## AsH$_{3}$/α-Al$_{2}$O$_{3}$(0001) adsorption system, bare surface, molecularly adsorbed at 0.73 per nm²
r2SCAN+rVV10 results
shortest As-Al bond length between adsorbate and surface: 2.56 Å
largest Δd(As-H) on adsorption: -0.017 Å